DFT results

Sn6SiO8 [F-43m] by r2SCAN+rVV10 => formation enthalpy -1.72 eV atom⁻¹
MgZr3 [Pmmn, No. 59] by MS-PBEl (remark: doubtful: it includes the strain energy of another functional's geometry) => formation enthalpy 0.04 eV atom⁻¹
Ru4PtNi [Cmmm, No. 65] by HSE06 => formation enthalpy 0.10 eV atom⁻¹
Sc3ZrSb2 [P-4m2] by HSE06 (remark: doubtful: it includes the strain energy of another functional's geometry) => formation enthalpy -0.88 eV atom⁻¹
Ti2LiSb3 [P-4m2, No. 115] by LAK => formation enthalpy -0.29 eV atom⁻¹
K2MgGeO4 [I-4, No. 82] by vdW-DF-C09 => formation enthalpy -2.17 eV atom⁻¹
CdAl2SeTe3 [P1, No. 1] by PET-OMat-S+D3(BJ) (machine-learned potential) => formation enthalpy -0.48 eV atom⁻¹
Hg3Se2Te [P3m1] by PET-OMat-S (machine-learned potential) => formation enthalpy -0.17 eV atom⁻¹
GeC [Ama2, No. 40] by AM05 (remark: doubtful: it includes the strain energy of another functional's geometry) => formation enthalpy 0.82 eV atom⁻¹
CdLuAsS [R3m, No. 160] by PET-MAD-S 1.6 (machine-learned potential) => formation enthalpy -1.01 eV atom⁻¹
InB3N4 [P-4m2, No. 115] by optB86b-vdW => formation enthalpy -0.62 eV atom⁻¹
MgNbGa2 [P4/mmm, No. 123] by MACE-MPA-0 (machine-learned potential) => formation enthalpy -0.21 eV atom⁻¹
Zr4CN3 [P-3m1, No. 164] by r2SCAN+SOC => formation enthalpy -1.64 eV atom⁻¹
Lu2Se3 [R-3c] by MACE-MPA-0+D3(BJ) (machine-learned potential) => formation enthalpy -1.88 eV atom⁻¹
ordered Mg0.2Cd0.8S0.2Se0.8 [Imm2, No. 44] by WC (remark: doubtful: it includes the strain energy of another functional's geometry) => formation enthalpy -0.71 eV atom⁻¹
Mo2TiTe6 [C2/m, No. 12] by BEEF-vdW => formation enthalpy -0.32 eV atom⁻¹
SrAg2Al3 [P6/mmm] by PBEsol => formation enthalpy -0.31 eV atom⁻¹
Rb2Au2Se3S [Amm2] by r2SCAN+SOC (remark: doubtful: it includes the strain energy of another functional's geometry) => formation enthalpy -0.72 eV atom⁻¹
YHfB4 [P6/mmm], 1 + 1 superlattice by RPA@r2SCAN => formation enthalpy -0.85 eV atom⁻¹
ordered In0.25Ga0.25Al0.5P [P-4m2, No. 115] by SCAN => formation enthalpy -0.56 eV atom⁻¹
MgIrNi2C [P4/mmm, No. 123] by PBEsol => formation enthalpy -0.15 eV atom⁻¹
ZnScGaSe3Te [P1] by SevenNet-l3i5 (machine-learned potential) => formation enthalpy -0.83 eV atom⁻¹
ordered Ti2Ga0.5Al0.5N [P-6m2, No. 187] by r2SCAN => formation enthalpy -1.32 eV atom⁻¹
IrPt2 [P-3m1] by r2SCAN-L => formation enthalpy 0.06 eV atom⁻¹
AlBiSe [P21/m] by rVV10 => formation enthalpy -0.41 eV atom⁻¹
NaScS2 [R3m, No. 160] by LDA (remark: doubtful: it includes the strain energy of another functional's geometry) => formation enthalpy -1.86 eV atom⁻¹
Ga4Al2N3As3 [P-4m2] by PET-OMat-S (machine-learned potential) => formation enthalpy -0.28 eV atom⁻¹
TiIrPtAu [Pmmm, No. 47] by r2SCAN => formation enthalpy -0.58 eV atom⁻¹
Mn2FeIn [P4/mmm, No. 123] by BEEF-vdW (remark: doubtful: it relaxed to a cell whose proportions differ from the given one's by over 8%) => formation enthalpy 0.21 eV atom⁻¹
In3Ga2AlSb6 [C222] by mBEEF (remark: doubtful: it includes the strain energy of another functional's geometry) => formation enthalpy -0.20 eV atom⁻¹
BaAsH [R3m, No. 160] by RPA@r2SCAN => formation enthalpy -0.85 eV atom⁻¹
Mg2Pd3Ga [P-3m1, No. 164] by optB88-vdW => formation enthalpy -0.73 eV atom⁻¹